Calculated properties

Formula; Case; Theory; Remark; Result
AlN(0001) with 0.75 ML NH₂ and 0.25 ML NH₃ together capping every top Al atom; B atom (bonded to 3 Cl, and to N of the surface) of intact adsorbed BCl3, θ = 1.00 nm⁻²; PBEsol ΔSCF on r²SCAN+rVV10 geometries; "its lab check passed, but had no case like this; the slab has an unscreened polarization field; the slab's own field lowers the top's lines by roughly 0.55 eV against the substrate's"; B 1s core-electron binding energy (CEBE) from the adsorbate-free substrate's vacuum level on a scale anchored to one measured line 196.61 eV
bare a-InGaZnO₄ surface; "B atom (in a molecule with no bond to the surface; bonded to 4 H and B; one of 2 alike) of intact adsorbed B2H6, θ = 0.86 nm⁻²"; PBEsol ΔSCF on r²SCAN+rVV10 geometries; "its lab check passed, but had no case like this; one small patch, and a learned potential made the glass; at best metastable, as a reacted form is lower"; B 1s core-electron binding energy (CEBE) from the adsorbate-free substrate's vacuum level on a scale anchored to one measured line 196.43 eV
amorphous Al₂O₃ with a surface OH density of 7.2 nm⁻²; "B atom (in B2H6; bonded to 3 H, and to O of the surface) of reacted B2H6 (rearranged), θ = 0.90 nm⁻²"; HSE06 ΔSCF on r²SCAN+rVV10 geometries; "its lab check passed, but had no case like this; one small patch, and a learned potential made the glass; the surface is metastable, as it has a lower form; other products may be lower"; B 1s core-electron binding energy (CEBE) from the adsorbate-free substrate's vacuum level on a scale anchored to one measured line 195.39 eV
hydroxylated monoclinic ZrO₂(-111) surface (4.5 bridging OH/nm²); "B atom (in B2H6; bonded to 4 H, and to Zr of the surface) of reacted B2H6 (rearranged), θ = 0.75 nm⁻²"; HSE06 ΔSCF on r²SCAN+rVV10 geometries; "its lab check passed, but had no case like this; other products may be lower"; B 1s core-electron binding energy (CEBE) from the adsorbate-free substrate's vacuum level on a scale anchored to one measured line 193.28 eV
gaseous diborane (B2H6); "B atom (bonded to 4 H and B; one of 2 alike), molecule in vacuo"; PBEsol ΔSCF on r²SCAN+rVV10 geometries; -; "E_B(B 1s) (E_vac = 0, calibrated to one experimental line) 197.01 eV; B 1s CLS relative to B coordinated to 3 Cl in an isolated BCl₃ molecule -2.97 eV"
pristine Ru(0001); "B atom (in BCl2; bonded to 2 Cl, and to 3 Ru of the surface) of the adsorbed product of the step BCl3 → BCl2* + Cl*, θ = 0.99 nm⁻²"; r²SCAN ΔSCF on r²SCAN+rVV10 geometries; "its lab check passed, but had no case like this; the product may have lower forms"; B 1s core-level binding energy (CLBE, Fermi-level reference, aligned to one measured peak) 190.09 eV
gaseous triisopropoxyborane (B(OiPr)3); B atom (bonded to 3 O), molecule in vacuo; RPBE ΔSCF on r²SCAN+rVV10 geometries; -; "E_B(B 1s) (E_vac = 0, calibrated to one experimental line) 197.41 eV; B 1s CLS relative to B coordinated to 3 Cl in an isolated BCl₃ molecule -2.57 eV"
amorphous SiO₂ with a surface OH density of 4.1 nm⁻²; "B atom (in BCl; bonded to Cl, and to 2 O of the surface) of the adsorbed product of the step O-H* + O-BCl2* → (O)2BCl* + HCl (earlier: BCl3 binds at O-H and loses Cl as HCl), θ = 0.69 nm⁻²"; r²SCAN ΔSCF on r²SCAN+rVV10 geometries; "its lab check passed, but had no case like this; one small patch, and a learned potential made the glass; the surface is metastable, as it has a lower form; the product may have lower forms"; B 1s core-electron binding energy (CEBE) from the adsorbate-free substrate's vacuum level on a scale anchored to one measured line 199.15 eV
bare Ir(111); "B atom (in C2H6B; bonded to 2 C, and to 3 Ir of the surface) of reacted BMe3 (split into C2H6B (on Ir) and CH3 (on Ir)), coverage 0.98 per nm²"; r²SCAN ΔSCF on r²SCAN+rVV10 geometries; "its lab check passed, but had no case like this; other products may be lower"; B 1s core-level binding energy (CLBE, Fermi-level reference, aligned to one measured peak) 188.38 eV
bare RuAl(110); B atom (bonded to 3 Cl) of intact adsorbed BCl3, coverage 1.00 per nm²; RPBE ΔSCF on r²SCAN+rVV10 geometries; "its lab check passed, but had no case like this; at best metastable, as a reacted form is lower"; B 1s core-level binding energy (CLBE, Fermi-level reference, aligned to one measured peak) 191.74 eV
bare C54-phase TiSi₂(001); B atom (bonded to 3 F, and to Si of the surface) of intact adsorbed BF3, θ = 0.64 nm⁻²; PBEsol ΔSCF on r²SCAN+rVV10 geometries; "its lab check passed, but had no case like this; the thin slab distorts; the surface is metastable, as it has a lower form"; B 1s core-level binding energy (CLBE, Fermi-level reference, aligned to one measured peak) 192.57 eV
bare monoclinic HfO2(-111); "B atom (bonded to 4 H and B; one of 2 alike) of intact adsorbed B2H6, coverage 0.76 per nm²"; r²SCAN ΔSCF on r²SCAN+rVV10 geometries; "its lab check passed, but had no case like this; at best metastable, as a reacted form is lower"; B 1s core-electron binding energy (CEBE) from the adsorbate-free substrate's vacuum level on a scale anchored to one measured line 196.04 eV